| Compound | Space group | Method | per-atom electron population of the occupied Ta(5d) states | Occupied Ta 5d band centre relative to E<sub>F</sub> [eV] | per-atom electron population of the occupied Rh(4d) states | Occupied Rh 4d band centre relative to E<sub>F</sub> [eV] | per-atom electron population of the occupied Pd(4d) states | Occupied Pd 4d band centre relative to E<sub>F</sub> [eV] |
|---|---|---|---|---|---|---|---|---|
| PdRh<sub>4</sub>Ta<sub>5</sub> | P4/mmm, #123 | DFT-r2SCAN | 3.9 | -2.60 | 8.2 | -3.17 | 9.1 | -3.96 |